Calculated properties

DFT (PBEsol) gives MgB₂Se₄ (I4/m) (remark: without LO-TO splitting) a highest optical phonon frequency at Γ of 707 cm-1.
AM05 gives Cd5Se4Te (R3m) (remark: doubtful: it includes the strain energy of another functional's geometry) a formation energy from the elements of -0.48 eV atom⁻¹.
MN12-SX gives C4H8N2O4 (C2/m) (at 6 GPa) a calculated bandgap of 4.61 eV.
SevenNet-0 (machine-learned potential) gives MoAs (Cmcm) a formation energy from the elements of -0.26 eV atom⁻¹.
r2SCAN meta-GGA gives Sc2SbPO6 (R3m) a calculated bandgap of 3.56 eV.
DFT (PBEsol) gives LuScCu₂O₂Se₂ (P4mm) (under uniaxial strain of -1.5% in the [110] direction) a strong-absorption onset (α = 10 μm⁻¹) of 2.045 eV, an optical reflectance for 589 nm light of 36.29 %, a 589 nm refractive index of 3.917, an extinction coefficient κ (λ = 589 nm) of 0.646, a 193 nm refractive index of 2.123 and an extinction coefficient κ (λ = 193 nm) of 2.208.
optB88-vdW gives PtCu₃Al₄ (P4/mmm) (remark: doubtful: it includes the strain energy of another functional's geometry) a formation energy from the elements of -0.36 eV atom⁻¹.
GFN1-xTB (tight binding) predicts that Ga₂Al₂PAs₃ (P3m1) has a V/N of 22.6 Å^3/atom.
r²SCAN+D3(BJ) gives As₂SSe₂ (R3̄m) (under uniaxial strain of -1.2% in the [112̄0] direction) (remark: doubtful) a direction-averaged hole mass m_h (harmonic mean) of 0.465 m_e.
r2SCAN meta-GGA gives Fe₃Au₈ (C2/m) (constrained to the Fe₃Pd₈ lattice) an average nearest-neighbor distance of 2.672 Å and an average of the 12 shortest interatomic distances from the Au site of 2.730 Å.
DFT-LDA predicts that full-Heusler TiRu₂Ga has a V/N of 13.5 Å^3/atom.
DFT-LDA predicts that Nb₆C (P3̄1m) has a calculated bandgap of 0.00 eV.
HSEsol predicts that C₇H₉NO₂Se (P1) (under uniaxial strain of +1.2% in the [001] direction) has a calculated min. direct gap of 5.165 eV.
HSE06 hybrid DFT predicts that Ba₄Al₆O₁₂Se (I4̄3m) has a calculated min. direct gap of 3.997 eV.
optB86b-vdW gives MgFeSn₂O₆ (R3) a total magnetic moment per atom of 0.41 μB per atom.
LDA+U predicts that PbTi₂SnO₆ (Fm3̄m) has a calculated min. direct gap of 1.583 eV.